Computed values

HSE06 on r2SCAN geometries predicts that an O atom (bonded to 2 In and 2 Zn at 1.92 to 2.31 Å) in amorphous oxide with a metal composition of In:Ga:Zn = 5:1:3 (defect-free, quenched sample 3) (remark: such values missed their lab check; a learned potential made the glass; the sign means little, as η is near 1) has a quadrupole coupling C_Q of ¹⁷O of -3.23 MHz.
RPBE//rev-vdW-DF2 gives the reaction 9 Mo(s) + SiH(CH3)3(g) → Mo3Si(s) + 3 Mo2C(s) + 5 H2(g) (remark: not checked against measurements) an electronic reaction energy of 0.43 eV, a reaction free energy with each gas at 1 bar (200 °C) of -2.45 eV, a reaction free energy with each gas at 1 bar (300 °C) of -2.85 eV and a reaction free energy with each gas at 1 bar (400 °C) of -3.28 eV.
r2SCAN on r2SCAN+rVV10 geometries predicts that a C atom (bonded to O and W; one of 3 alike) of intact adsorbed W(CO)6 on Ru(0001) with a quarter monolayer of atomic oxygen adsorbed at hcp hollows in a (2×2) arrangement (coverage 0.99 per nm²) (remark: at best metastable, as a reacted form is lower) has a Bader charge of C (ground state) of 0.94 e, a Bader charge of C (with the core hole, counting its charge) of 0.26 e and an adsorbate's gain of Bader electrons with the core hole (which overstates the charge transfer) of 0.96.
ωB97M-V//ωB97X-D3(BJ) predicts that the electron-attachment-induced fragmentation of vapor-phase HfBr2 into HfBr⁻ and neutral Br (remark: not checked against measurements; spin-contaminated) has a thermochemical threshold energy at 0 K of 3.98 eV.
r2SCAN+rVV10//rev-vdW-DF2 gives the reaction HCOOH* + I* → HCOO* + HI* on Cu(111) (remark: the same calculation in rev-vdW-DF2 missed its lab check; the top lies below the separated reactants or products) an activation barrier from the separately adsorbed reactants of 1.23 eV.
RPBE//rev-vdW-DF2 gives Hdmap adsorbed on Ni/Si-terminated NiSi(111) (Hdmap: 1-dimethylamino-2-propanol) (remark: the same calculation in rev-vdW-DF2 missed its lab check) an adsorption energy (negative if bound) of -0.03 eV and a formation energy (against CH4(g), H2O(g), NH3(g) and H2(g)) of 5.61 eV.
one-shot HSE06 on r2SCAN+rVV10 orbitals and geometries predicts that a Pca2_1 ZrO2 (111) slab in vacuum (5 cation layers) (polar axis c, with 2 H2O taken up on each face per 46 Å² cell) (remark: not checked against measurements; includes the effect of the field from its faces' net charge; it may have no barrier to the lower form; only metastable) has an excess energy per surface area (mean of both faces, relative to the crystal and free H2O at 0 K) of 0.412 J/m² and an energy relative to the bulk monoclinic (P21/c) phase and free H2O at 0 K of 180.1 meV per cation.
r2SCAN+rVV10 predicts that non-polar orthorhombic (Pbcn) HfO2 with B on 12.5% of the cation sites and compensating vacancies on 3.12% of the O sites (stress-free, one quasi-random Hf28B4O62 cell) has a mean Bader charge of B of 2.43 e, a mean Bader charge of Hf of 2.72 e and a mean Bader charge of O of -1.39 e.
r2SCAN+rVV10 predicts that trifluoroacetylacetone (enol) adsorbed on amorphous SiO2 with 4.1 OH per nm² (coverage 0.69 per nm², intact) (remark: one small patch, and a learned potential made the glass; the surface is metastable, as it has a lower form) has a deformation energy of the surface of 0.14 eV, a deformation energy of the adsorbate of 0.04 eV, an interaction energy of the deformed adsorbate and surface of -1.22 eV and a nonlocal dispersion term of the adsorption energy of -0.49 eV.
HSE06 gives Ag on Si's site in beta-Si3N4 (P63/m) (remark: less sure for a partly filled d or f shell; the host's gap may be too narrow) a transition level above valence band (-2/-3) of 3.19 eV and a transition level below conduction band (-2/-3) of 2.58 eV.
PBEsol on HSE06 geometries predicts that a strontium–oxygen divacancy in tetragonal SrTiO3 (I4/mcm, no. 140) (charge +1, spin 1/2, on the O site with 4 Sr and 2 Ti at a mean 2.49 Å, about C1 symmetry, nucleus: Sr with 11 O at 2.58 to 2.82 Å, 2.58 Å from the atom with the most spin) (remark: this charge is never the stable one; some of the distortion may be the host's own) has a quadrupole coupling eQVzz/h of ⁸⁷Sr of -24.3 MHz and a net spin on the atom (in its Voronoi cell) of -0.001 electrons.
HSE06 on r2SCAN geometries predicts that an O atom (bonded to 1 In, 1 Ga and 2 Zn at 1.97 to 2.16 Å) in amorphous InGaZnO4 (defect-free, quenched sample 2) (remark: such values missed their lab check; a learned potential made the glass) has a quadrupole coupling C_Q of ¹⁷O of 2.63 MHz.